Computed values

Calculations on Mn4Si2Tb in P4_2/mnm, no. 136 (ion: Mn, by: vacancy, directions: 1) with r²SCAN (on a learned potential's structures, which DFT didn't relax again where its forces were small, with any size correction from that potential's own relaxations) (remark: here with no correction for the supercell's size) yield a migration energy for vacancy-mediated Mn diffusion along the most favorable pathway of 1.13 eV.